MAX-phase Nb2GaC, (10-10)-oriented surface / DFT (r2SCAN) / specific surface energy: 2.01 J/m^2
Hf5Ta2C6O2 (space group P-3m1), (0001) surface / DFT (r2SCAN) / specific surface energy: 0.03 J/m^2
Nb5Co (space group Cmmm), (110)-oriented surface, nonmagnetic calculation / DFT (r2SCAN) / specific surface energy: 2.48 J/m^2
Zn3OH2(OH)2 (space group Imm2), (010)-oriented surface / DFT (r2SCAN) / specific surface energy: 0.16 J/m^2
CsCl-type RhIn (space group Pm-3m), (210) surface / DFT-PBEsol / specific surface energy: 1.54 J/m^2
Y4In2Se7 (space group C2/m), (010)-oriented surface / r²SCAN+rVV10 / specific surface energy: 0.70 J/m^2
ordered Hg0.75Zn0.25Se (space group I-42m), (001)-oriented surface / r²SCAN+rVV10 / specific surface energy: 0.29 J/m^2
BaLu4Sn4Se (space group Pmmn), (001)-oriented surface / r²SCAN+rVV10 / specific surface energy: 0.43 J/m^2
MoZn4In8Sn3P15O (space group Pm), (011) surface / DFT (r2SCAN) / specific surface energy: 0.85 J/m^2
ZnBe2O3 (space group Cmc21), (110)-oriented surface / DFT (r2SCAN) / specific surface energy: 1.40 J/m^2
Hf3GeN (space group Cmcm), (130)-oriented surface / DFT (r2SCAN) / specific surface energy: 1.63 J/m^2
Sc4ZrN5 (space group I4/m), (310)-oriented surface / r²SCAN+rVV10 / specific surface energy: 1.68 J/m^2